Formula & Space group & System & Functional & Remark & Result \\
\hline
the aqueous oxidation of the Ge-H bond of Ge(SiH3)2(OH)-H (a cluster model of SiGe) by HO2⁻ & - & 3 further explicit waters, etchant at 1 mol/L, an alternative to the lowest path found, multistep oxidation & PBE0-D3(BJ)/SMD//B3LYP-D4 & this method missed its lab check; rough, as a constrained structure stands in for a saddle; ωB97M-V's barriers for Ge and SiGe are far above those from measured etch rates & largest free energy barrier at 25 °C measured from the reactants or any preceding minimum 106.7 kJ/mol \\
β-Si$_3$N$_4$ & - & carbon substitutional on silicon neighboring a carbon substitutional on silicon, total magnetic moment 1 μB for q = -1 and 0 μB for q = -2, metastable configuration at q = -2 & r2SCAN meta-GGA & one charge is never the lowest (negative U); such values missed their lab check & emission FWHM at 0 K for hole capture in charge state -2 0.69 eV \\
Zn$_2$SiO$_4$ glass & - & reaction Si-O + CH3OH → Si-OCH3 + H-O of one molecule with one Si-O bond, scission of one typical 1.66 Å bond, first shell of attacked Si: 4 O, of departing O: 2 Si + 1 Zn, O-centered angles involving this bond 120° and 121° & r2SCAN+rVV10 & a learned potential made the glass; other bonds change too; includes a lasting rearrangement of the glass & zero-point energy correction to the pre-reaction complex energy (relative to the free gas and the empty glass) 0.19 eV; reaction-energy zero-point correction ΔZPE (free gas and pristine glass as reference) 0.13 eV \\
AlV$_2$C & P6$_3$/mmc, #194 & tungsten diffusing by the vacancy mechanism, substituting for Al, as a complex with a vacant Al site & optB86b-vdW on r2SCAN geometries & the same calculation in r2SCAN missed its lab check & extrinsic diffusion activation energy (fixed vacancy concentration) 1.35 eV \\
ZnMgO$_2$ & Pmc2$_1$, #26 & manganese substitutional on magnesium, ordered alloy, under the most favorable growth conditions for the defect, Δμ_Mn = -0.68 eV and Δμ_Mg = -2.66 eV relative to the elemental phases & r2SCAN with HSE06 band edges & the host itself is unstable; the chemical potentials are unsure; an unsure finite-size correction; not checked against measurements & defect formation energy ΔH$_D$,q (q = +3, E$_F$ = E$_V$) -3.37 eV \\
dissociation of [Ce(C$_2$H$_4$O$_2$)(OH)(H$_2$O)$_7$]³⁺ in water into [Ce(C$_2$H$_3$O$_2$)(OH)(H$_2$O)$_6$]²⁺, H$_2$O and H⁺ & - & ligand, in any protonation state: acetate & r2SCAN-D4/SMD//B3LYP-D4 with no outer waters and a literature proton hydration energy & the same calculation in ωB97M-V/SMD missed its lab check; the method's mean absolute error on like measurements is 4.0 log units & pKa value at 25 °C -7.8 \\
amorphous In-Ga-Zn oxide (In:Ga:Zn = 2:1:3) & - & O atom (bonded to 1 In and 3 Zn; 3.34 Å from the defect) at an O vacancy (charge 0; the missing O was bonded to 2 In, 1 Ga and 1 Zn; nearest metals In at 1.7 Å, Zn at 1.9 Å, Ga at 2.1 Å, In at 2.7 Å and Zn at 3.7 Å) & r2SCAN meta-GGA & such values missed their lab check; a learned potential made the glass & ¹⁷O quadrupolar coupling constant C_Q 1.59 MHz; EFG tensor asymmetry 0.68 \\
CH$_3$OH(ads) → CH$_3$(ads) + OH(ads) on EtCp-precovered Ru(10$\bar{1}$5) (1.8 (EtCp) per nm²) & - & cell cross-section 1.69 nm^2 & r2SCAN+rVV10//rev-vdW-DF2 & not checked against measurements & Δ$_r$E for separately adsorbed species -1.53 eV \\
clean aluminum (111) surface & - & ordered monolayer of the phosphonic acid C11H23O3P (R-PO(OH)2 → RPO3H* + ½ H2, R = undec-10-enyl), 4.84 molecules per square nanometre, with 1 in the computational cell & rev-vdW-DF2 & not checked against measurements; a thicker slab binds a little more weakly & reaction energy per molecule relative to the uncoated surface and gas-phase molecules (negative = favorable) -3.25 eV; grafting energy per unit area from the vapour onto the ungrafted surface (negative = favourable) -15.7 eV/nm² \\
amorphous In-Ga-Zn oxide (In:Ga:Zn = 10:1:1) & - & O atom (bonded to 3 In and 1 Zn; 3.49 Å from the defect) at interstitial H (charge +1; as a hydroxyl; nearest metals Zn at 2.5 Å, In at 2.8 Å, In at 2.9 Å, In at 2.9 Å and In at 3.0 Å) & r2SCAN meta-GGA & such values missed their lab check; a learned potential made the glass & ¹⁷O quadrupolar coupling constant C_Q 3.28 MHz; EFG tensor asymmetry 0.71 \\
O out-diffusion at the stepped Ir(211) surface & - & most weakly bound atom of a 5.5 atoms/nm² O adlayer (4 per cell), the rest remaining adsorbed, from its most stable site at a depth of 2.15–4.3 Å to its most stable subsurface site within 2.15 Å of the surface & r2SCAN+rVV10 + harmonic transition-state theory on rescaled rev-vdW-DF2 geometries and vibrations & not checked against measurements & log₁₀(k/s⁻¹) at 200 °C -11.0; log₁₀(k/s⁻¹) at 300 °C -6.7; log₁₀(k/s⁻¹) at 400 °C -3.8 \\
single adatom of Mn at a step of type A (square microfacet) on Pd(111) & - & - & RPBE & the same calculation in r2SCAN+rVV10 missed its lab check on barriers; the slab's magnetism may be an artefact & migration barrier on the upper terrace, by hopping 0.098 eV; E$_a$ for hopping along the step foot 0.383 eV; hopping barrier for interlayer transport down the step, measured from the upper-edge site 0.510 eV; additional step-edge barrier for hopping down, taken as descent saddle energy minus terrace saddle energy 0.498 eV; energy barrier for an adatom at the upper step edge to descend by exchange with a step-edge atom 0.222 eV; Schwoebel barrier for exchange at the step edge (descent saddle less terrace saddle) 0.210 eV \\